First-principles data

gaseous V(NMe2)4, name: tetrakis(dimethylamido)vanadium / binary-encounter-Bethe (BEB) theory on G0W0 levels//ωB97X-D3(BJ) (remark: not checked against measurements) / total electron-impact ionization cross section at 50 eV 38.5 Å² / total electron-impact ionization cross section at 70 eV 40.6 Å² / total electron-impact ionization cross section at 100 eV 39.5 Å² / total electron-impact ionization cross section at 200 eV 31.3 Å² / total electron-impact ionization cross section at 500 eV 18.4 Å² / total electron-impact ionization cross section at 1000 eV 11.2 Å²
amorphous InGaZnO4 surface model (OH coverage = 6.9 nm⁻²), band of the O-H stretch of OH bonded to Ga (one mode per cell) at the reacting site after the step O-AlCl2* + H2O → O-AlCl(OH)* + HCl (earlier: AlCl3 monomer binds at O-H and loses Cl as HCl), 1.2 nm² per periodic cell / r2SCAN+rVV10 (remark: one small patch, and a learned potential made the glass; the product may have lower forms) / average length of the bonds undergoing the stretching vibration 0.962 Å
m-HfO2, complex of substitutional N on the O site and an interstitial Cu atom, charge -1, spin 1/2, on the O site with 4 Hf at a mean 2.20 Å, about C1 symmetry, nucleus: Hf with 7 O at 2.07 to 2.29 Å and 1 Cu at 2.68 Å, 2.68 Å from the atom with the most spin / r2SCAN on HSE06 geometries (remark: hardly checked against measurements for such a metal; this charge is never the stable one; the orbital term is left out, and may be large; the isotropic part lacks core polarization) / Hf-177 isotropic HFCC 36.7 MHz / ¹⁷⁷Hf anisotropic hyperfine parameter b (A∥ = a + 2b) 7.58 MHz
CH3OH on the (10-15) face of ruthenium precovered by N,N′-dimethylacetamidinate at 2.4 per nm², 1.69 nm² cell, Me-amd: N,N'-dimethylacetamidinate / optB88-vdW//rev-vdW-DF2 (remark: the same calculation in rev-vdW-DF2 missed its lab check on clean surfaces; the clean surface's cell may differ in width) / ΔE_ads relative to the clean surface (positive = weaker adsorption) 0.26 eV
isolated slab of 6 cation layers cleaved from bulk Fm-3m fluorite CeO2 parallel to (100), exchange of one O for 2 Cl on both faces, 1 per face per 29 Å² cell / r2SCAN+rVV10 (remark: not checked against measurements) / cation sublattice layer spacing L1–L2 (L1 at the surface, both faces averaged) 2.687 Å / cation sublattice layer spacing L2–L3 (L1 at the surface, both faces averaged) 2.718 Å / cation sublattice layer spacing L3–L4 (L1 at the surface, both faces averaged) 2.713 Å
rock salt Al0.75Sc0.25N with Mg on 2.08% of the cation sites and Zr on 2.08% of the cation sites, stress-free, one quasi-random Al34Sc12ZrMgN48 cell / LDA (remark: the same calculation in r2SCAN+rVV10 missed its lab check) / ΔE vs. wurtzite (B4) 46.7 meV per formula unit
amorphous As2Se3 network, one CO2 molecule, diffusion bottleneck in a single cell, its center 1.46 Å from the closest atom of the guest-free glass, closest contact d(C–Se) = 2.87 Å / r2SCAN+rVV10 (remark: a learned potential made the glass; a lower path may be missing; the top is approximate, as no saddle converged) / jump length across the barrier 1.8 Å / greatest start-to-end displacement of an atom of the glass matrix in the activated hop 0.8 Å / ΔE‡ for that one hop from the shallower to the deeper site (coarser settings) 0.12 eV / single-jump E_a from the more stable side (coarser settings) 0.25 eV
layered hexagonal AlN co-doped with 12.5 cat% Li and 25 cat% Hf, held flat, 0 GPa, Al30Hf12Li6N48 quasirandom supercell, single configuration / HSE06 on r2SCAN+rVV10 geometries (remark: not checked against measurements) / VBM relative to wurtzite, aligned at the anions 0.17 eV / CBM offset from the wurtzite phase with alignment at the anions 0.07 eV
In-Ga-Zn oxide (amorphous, 5:1:3 metal atomic ratio), O atom (bonded to 2 In and 2 Zn; 3.98 Å from the defect) at interstitial H (charge -1; as a hydroxyl; nearest metals Zn at 2.6 Å, Zn at 2.6 Å, In at 2.6 Å, In at 2.6 Å and Ga at 2.7 Å) / r2SCAN (remark: such values missed their lab check; a learned potential made the glass; metals trap two of the electrons, and in HSE06 such forms are almost never as stable as charge +1; includes a lasting rearrangement of the glass) / ¹⁷O C_Q 2.91 MHz / EFG asymmetry parameter η 0.39
GaAlAs2 (P-4m2) with Zn on 12.5% of the Ga sites (1.4×10²¹ cm⁻³), ordered alloy, periodic array of neutral dopants, at the undoped r2SCAN lattice, no spin-orbit coupling / LAK on r2SCAN geometries (remark: the same calculation in HSE06 missed its lab check) / energy upshift ΔE of the fundamental absorption edge 0.327 eV / hole optical effective mass 0.533 mₑ / Drude plasma frequency 1.88 eV
the reaction RhCl(CO)2* + O* → RhCl(CO)* + CO2* on Rh(211) precovered with 7.5 O per nm², 1.07 nm² cell / harmonic transition-state theory on RPBE//rev-vdW-DF2 (remark: the layer rearranges into a higher form than its reference, and a lower one may exist; the barrier may be too high, as the path starts above the reactants' lowest state; the barrier may be too low, as DFT didn't follow the whole path; may be too fast, as any rise to the separated fragments isn't counted) / base-10 logarithm of the per-site forward rate constant in s⁻¹ at 200 °C and unit coverages -6.3 / base-10 logarithm of the per-site forward rate constant in s⁻¹ at 300 °C and unit coverages -2.8 / base-10 logarithm of the per-site forward rate constant in s⁻¹ at 400 °C and unit coverages -0.4
bare (10-10) facet of hexagonal wurtzite ZnO, surface Zn atom (bonded to 3 O, and to F of the adsorbate; level with the adsorbate-free surface's top heavy atom) beside intact adsorbed MoF6, coverage 0.75 × 10¹⁴ cm⁻² / r2SCAN on r2SCAN+rVV10 geometries (remark: at best metastable, as a reacted form is lower; a bond of the surface opens) / ground-state Bader charge of Zn 1.33 e / q_Bader(Zn) with the core hole (hole charge included) 1.91 e
clean alpha-Al2O3 (1-102), etch step *AlCl + HCl(g) → *AlCl-Cl + H (on 1 O) (HCl splitting its H-Cl bond; once the site has reacted with 1 HCl), A_cell = 1.22 nm² / RPBE//r2SCAN+rVV10 (remark: not checked against measurements; other bonds change too) / E_rxn (product minus isolated reactants) -0.77 eV
α-GaN, complex of substitutional As on the N site and a N vacancy defect, overall spin moment 1 μB when the defect charge is +2, 0 μB when it is +1 / DD-r2SCAN + one-dimensional multiphonon theory with HSE06 coupling (remark: one charge is never the lowest (negative U); from an extrapolated curve; such values missed their lab check badly, and real capture can be far faster) / σ_p(T = 300 K) for direct multiphonon capture of a hole at a defect of charge +1 1.2e-16 cm²
hexagonal La2O3, substitutional C on the O site, total magnetic moment 1 μB for q = +3 and 2 μB for q = +2, metastable configuration at q = +3 / HISS (remark: one charge is never the lowest (negative U); such values missed their lab check) / PL FWHM (0 K, electron capture, initial charge +3) 0.51 eV
cubic RuTi (space group Pm-3m, No. 221), Na diffusion by exchange with a vacancy, at a Ti lattice site with a paired Ti vacancy, rich limits bounded by the pure elements or by spontaneously forming vacancies, no competing compounds included / r2SCAN (remark: this method missed its lab check; may not be converged with the cell's size; an upper bound; diffusion in real samples may be far faster) / Ru-rich activation energy for diffusion via equilibrium vacancies 5.01 eV / Ti-rich activation energy for diffusion via equilibrium vacancies 6.71 eV